Computed values

| Formula | Symmetry | Method | Remark | Theoretical absorption onset relative to the band gap [eV] | Direct optical absorption onset E_onset at 10 μm⁻¹ [eV] | 589 nm absorption coefficient due to k-conserving transitions [per μm] | Ideal solar cell efficiency η (thickness L = 0.5 μm, direct absorption) [%] |
|---|---|---|---|---|---|---|---|
| Ba2LaInTe4 (barium lanthanum indium telluride) | No. 10 | r2SCAN+rVV10 shifted to the HSE06 gap | - | 1.20 | 2.57 | 7.6 | 4.4 |
| PbBi6S10 (lead bismuth sulfide) | No. 166 | r2SCAN+rVV10 shifted to the HSE06 gap | - | 0.61 | 2.20 | 5.1 | 20.1 |
| SrGeSe2 | No. 31 | r2SCAN+rVV10 shifted to the HSE06 gap | - | 0.03 | 1.66 | 12 | 29.6 |
| Cs2NaInBi2 | Ibam | r2SCAN+rVV10 shifted to the HSE06 gap | - | 0.23 | 1.64 | 23 | 22.1 |
| h-MnTmO3 | - | r2SCAN+U shifted to the HSE06 gap | 4f levels left out | 0.01 | 4.06 | 0.00 | 9.3 |
| ZnHgGeS4 | No. 82 | r2SCAN shifted to the HSE06 gap | - | 0.06 | 3.24 | 0.00 | 12.5 |
| NaO2 (sodium oxide) | No. 61 | r2SCAN shifted to the HSE06 gap | - | 0.28 | 2.50 | 0.00 | 12.9 |
| Li2PbMoCl8 | P-1 | r2SCAN+U+rVV10 shifted to the HSE06 gap | - | 0.17 | 3.69 | 2.5 | 23.7 |